Simulation summary

D022 HfAl3 in I4/mmm, spin-orbit: if heavy / the bands' velocities (r2SCAN, with PBEsol's spin-orbit correction) / Drude plasma energy at the r2SCAN level, with any correction for the spin-orbit interaction: 4.97 eV
Ca5Sb2Te2 in Cmce, orthorhombic / r2SCAN+rVV10 / atomic volume: 31.1 Å³ per atom
(112) Ta2Fe2SnTe surface in P-4m2, tetragonal, nonmagnetic calculation / r2SCAN+rVV10 / WF: 4.28 eV
Sc3BiSb2 in P63/mmc / DFT (r2SCAN) / atomic volume: 26.1 Å³ per atom
MgAl3SiAs5 in P1, triclinic, temperature: 300 / Boltzmann equation in PET-MAD, on a structure that the potential relaxed and DFT didn't / relative weight of the Wigner coherence term in κ_lat at room temperature (BTE with an ML interatomic potential): 0.23 % / relative contribution of four-phonon processes to the scattering of heat-carrying modes at room temperature, from the Boltzmann transport equation with a machine-learned potential: 9.8 % / Λ at κ_cum/κL = 0.5 (MLP-based phonon BTE, 300 K): 299.9 nm / MLIP lattice thermal conductivity in the a direction at room temperature from the phonon BTE: 34.26 W/(m·K) / b-axis lattice thermal conductivity at room temperature (machine-learned interatomic potential, phonon BTE): 33.89 W/(m·K) / c-axis lattice thermal conductivity at room temperature from the Boltzmann transport equation with a machine-learned potential: 33.31 W/(m·K)
(101) Tm3S4 surface in C2/m, monoclinic / DFT (r2SCAN) / WF: 2.88 eV
scandium(III) oxide in R-3c, rhombohedral, temperature: 900, bands: hse06, carriers: electrons, doping: 19 / r2SCAN's bands fitted to HSE06's (with spin-orbit coupling) / HSE06+SOC band gap of the bands used: 6.02 eV
CuHg3GaTe5 in C2221, temperature: 300 / Boltzmann equation in r2SCAN+rVV10 (remark: without scattering by electrons) / isotropic average of the lattice thermal conductivity tensor at room temperature (Boltzmann transport, r2SCAN meta-GGA): 0.65 W/(m·K) / lowest directional κL at room temperature (r2SCAN, phonon BTE): 0.39 W/(m·K) / ratio of maximum to minimum directional lattice thermal conductivity at room temperature from the Boltzmann transport equation with the r2SCAN functional: 2.12
YHfN2Cl in P3m1, trigonal / DFT (r2SCAN) / atomic volume: 17.5 Å³ per atom
ZnTaWN3 in R3m, rhombohedral, temperature: 300 / Boltzmann equation in PET-MAD, on a structure that the potential relaxed and DFT didn't (remark: without scattering by electrons) / directionally averaged lattice contribution to the thermal conductivity at room temperature (MLFF + BTE): 39.25 W/(m·K) / lattice thermal conductivity along the most conductive direction at room temperature from the Boltzmann transport equation with a machine-learned potential: 51.45 W/(m·K) / smallest eigenvalue of κ_lat (ML potential, phonon BTE, T = 300 K): 14.86 W/(m·K) / anisotropy factor κ_lat(max)/κ_lat(min) at room temperature from the BTE with MLIP force constants: 3.46 / orientation-averaged phonon thermal conductivity at room temperature excluding phonon-isotope scattering (BTE with MLIP force constants): 43.94 W/(m·K) / MLIP lattice thermal conductivity in the a direction at room temperature from the phonon BTE: 51.45 W/(m·K)
NaLi2In3Se3S3 in I212121 / hybrid DFT (HSE06) / minimum vertical separation between the two lowest conduction bands near the CBM (HSE06, up to 5 eV): 0.71 eV / limited conduction-band DOS effective mass from HSE06: 0.28 m0
LaIr3B2 in P6/mmm / r2SCAN, with independent particles / extinction coefficient κ of the film at a wavelength of 193 nm: 1.94 / index of refraction of the film at 193 nm: 2.15 / thickness needed to block 193 nm light to OD 3: 54 nm
Ti6MnFe14Si7 in R3 / DFT (r2SCAN) / density ρ: 7.01 g/cm^3 / energy relative to the most stable decomposition products: 40 meV atom⁻¹ / cohesive energy (E_coh): 5.07 eV/atom / DOS at EF: 0.28 per eV per atom
spinel MgRh2O4 in Fd-3m, cubic, temperature: 300 / DFT (r2SCAN) / phonon thermal conductivity κph in the direction where it is highest, from the Boltzmann equation with r2SCAN at room temperature: 55.40 W/(m·K) / mean κ_lat at room temperature with no phonon–isotope scattering (r2SCAN phonon BTE): 56.21 W/(m·K) / four-phonon contribution to the total scattering rate of heat-carrying phonons at room temperature (BTE, r2SCAN): 2.6 % / phonon mean free path at 50% cumulative lattice thermal conductivity at room temperature (BTE, r2SCAN): 208.6 nm / a-axis lattice thermal conductivity at room temperature (r2SCAN, phonon BTE): 55.40 W/(m·K) / lattice thermal conductivity along the b axis at room temperature (BTE, r2SCAN): 55.40 W/(m·K)
pyrite iron diselenide / DFT (LDA) / magnetic moment per atom: 0.00 Bohr magnetons per atom
(001) PdPtSe2 surface in Pmmm, orthorhombic / DFT (r2SCAN) / WF: 5.06 eV
Cu2InBSe4 in I-4, tetragonal / DFT (r2SCAN) / shear modulus μ: 32 GPa / elastic modulus: 85 GPa
V2SiSe4 in Pnma, temperature: 300 / DFT (r2SCAN) (remark: without scattering by spins) / phonon thermal conductivity κph in the direction where it is highest, from the Boltzmann equation with r2SCAN at room temperature: 9.78 W/(m·K) / mean κ_lat at room temperature with no phonon–isotope scattering (r2SCAN phonon BTE): 7.91 W/(m·K) / a-axis lattice thermal conductivity at room temperature (r2SCAN, phonon BTE): 5.88 W/(m·K) / lattice thermal conductivity along the b axis at room temperature (BTE, r2SCAN): 7.13 W/(m·K) / c-axis lattice thermal conductivity at room temperature from the Boltzmann transport equation with r2SCAN: 9.78 W/(m·K)
scandium monotelluride in P-6m2, hexagonal / r2SCAN+rVV10, from the Fermi surface / average plasma frequency: 2.28 eV
FeAu2RhO4 in R-3m, rhombohedral / r2SCAN+U / formation energy per atom: -0.91 eV/atom
Bi6UO12 in R-3, rhombohedral, temperature: 900, bands: hse06, carriers: electrons, doping: 19 / perturbation theory (r2SCAN) / high-frequency dielectric constant used as input to AMSET: 5.5
NaAl4W3Re4O27 in Pmc2_1, orthorhombic, wavelength: 633, thickness: 10 / DFT (r2SCAN) / 633 nm reflectivity contrast between light polarizations: 18 points / mean absorption cross section per unit volume of a small sphere in water at wavelengths from 400 to 700 nm: 5.5 μm² per μm³ / mean absorption cross section per unit volume of a small sphere in water at wavelengths from 700 to 1350 nm: 36.9 μm² per μm³ / average interband ε2 from 800 to 2500 nm: 8.0
(10-13) Pt3InAs surface in P-6m2, hexagonal / r2SCAN+rVV10 (remark: perhaps lowered by a distortion) / γ_surf: 0.87 J m⁻²
CrMnSi4 in P6_222, hexagonal / DFT (r2SCAN) (remark: the magnetic order is undecided) / maximum atomic magnetic moment μ_max: 1.27 Bohr magnetons / μ_0M_s: 0.17 T / absolute value of the spin polarization at EF: 100 % / FM stabilisation energy against the most favourable competing order: 2 meV per magnetic atom